Formula & Symmetry & Theory & Mean distance from the Mn site to its 7 nearest neighbours [Å] \\
\hline
Fe2MnNiB4 & Pm & LDA & 2.114 \\